Computed values

La2 Rh1 Sn4 in Amm2, (110) surface, 8.1 Å film / r²SCAN+rVV10 / work function: 3.63 eV
Mo1 S5 Se3 W2 Zr1 in Pm / r²SCAN+D3(BJ) / density of states within about 0.4 eV of the Fermi level: 0.251 states/eV per atom / energy of mixing from ZrW2MoS8 and ZrW2MoSe8 in the Pmm2 structure: 8.050 meV/atom